crystal; system; method; remark; core-level C 1s binding energy (from the vacuum level of the adsorbate-free surface, calibrated to one measured line) [eV]
dehydrated a-SiO2 (strained, exposed Si sites, 1.4 free OH nm⁻²); "C atom (in CH3O; bonded to 3 H and O) of reacted Hf(OMe)4 (split into C3H9HfO3 (on O and Si) and CH3O (on Si)), adsorption density 0.69 nm⁻²"; HSE06 ΔSCF on r²SCAN+rVV10 geometries; "its lab check passed, but had no case like this; one small patch, and a learned potential made the glass; the surface is metastable, as it has a lower form; other products may be lower"; 291.93